DFT results

According to r2SCAN on r2SCAN+rVV10 geometries, one N2 molecule in amorphous SiO2 of low density (at one cell's lowest site, centred 3.19 Å from the nearest atom of the undisturbed glass, closest contact N to O 3.18 Å) (remark: not checked against measurements; the glass is a bond-switching model) has a solution energy E_sol (gas-phase reference, negative = bound) of -0.06 eV.